Simulation summary

HISS gives beta-WB (#63) (remark: without LO-TO splitting) a highest optical phonon frequency at Γ of 688 1/cm.
hybrid DFT (HSE06) predicts that CN (Pnnm) (+0.5% uniaxial strain along [010]) has a calculated smallest direct gap of 6.121 eV, an E(ε) − E(0) of 0.239 meV/atom and a uniaxial stress (tension positive) of 2.518 GPa.
hybrid DFT (HSE06) predicts that Ag2ZnSiS2Te2 (#5) has a D_calc of 5.180 g/cm^3, an average nearest-neighbor distance ⟨dNN⟩ of 2.381 angstrom, a lattice parameter a of 13.69 angstrom, a cell parameter along the b axis of 5.699 angstrom, a c lattice constant of 5.620 angstrom and a β angle of the conventional unit cell of 113.2 deg.
HSEsol+SOC gives PdCoO2 delafossite an average DOS within approximately ±0.2 eV of the Fermi level of 0.073 states/eV per atom.